Computed values

With r2SCAN+rVV10, we obtain for MgInGaTe4 (I-4) a ρ_calc of 5.12 g/cc, an energy relative to competing phases of -1 meV per atom and a crystal binding energy relative to isolated atoms of 3.09 eV/atom.

Calculations on elpasolite Rb2NaYbF6 with DFT (PBEsol) yield a ρ_calc of 4.71 g/cc and a DOS at E_F of 1.17 per eV per atom.

Calculations on Zn2TcO4 (Imm2) with DFT (r2SCAN) yield a ρ_calc of 6.34 g/cc, an energy relative to competing phases of 17 meV per atom and a crystal binding energy relative to isolated atoms of 4.57 eV/atom.

With r2SCAN+U, we obtain for CrF3 (Fd-3m) a maximum spin polarization of the current over all directions of 0.0 %, a maximum altermagnetic spin splitting of 0.00 eV, an avg. altermagnetic splitting ΔE_avg of 0.000 eV and a stabilization energy of the best altermagnetic state over the best non-altermagnetic state of 0.0 meV per magnetic atom.

With DFT (PBE), we obtain for Cs3OCl (Pnma) a net magnetization of 0.00 Bohr magnetons per atom.

With r2SCAN+U, we obtain for MnSn2F6 (P42/m) a ρ_calc of 3.30 g/cc and an energy relative to competing phases of 67 meV per atom.

Calculations on Hf5CoSi4 (P4/mnc) with DFT (r2SCAN) yield an enthalpy of formation of -0.70 eV/atom.

With r2SCAN+rVV10, we obtain for CaZnF4 (I41/a) a net magnetization of 0.00 Bohr magnetons per atom.